{"formula": "In₂Al₃P₂As₃(100) slab", "sg": "Imm2, orthorhombic", "case": "4.1 Å film", "xc": "HSE06", "calculated smallest valence-to-conduction band gap at the same k-point [eV]": 2.374}
{"formula": "BaZnIn₄", "sg": "Cmcm, orthorhombic", "xc": "PET-OMAD-S (machine-learned potential)", "G_Hill [GPa]": 19.42, "polycrystalline Young's modulus (Hill) [GPa]": 50.33, "VRH Poisson's ratio": 0.296, "speed of sound (longitudinal, polycrystalline) [km/s]": 3.079, "polycrystalline transverse sound velocity [km/s]": 1.659, "elastic Debye temperature θD [K]": 186.2}